Computed values

gallium aluminum oxide GaAlO$_{3}$ in Cm, chlorine replacing oxygen (next to 1 Al and 2 Ga), 1/18 substitution / DFT-PBE / lattice parameter a 12.61 angstrom / b lattice parameter 3.038 angstrom / unit-cell parameter c 5.855 angstrom / average distance from the dopant site to its 3 nearest neighbors 2.285 angstrom / relative change in mean atomic volume 5.589 %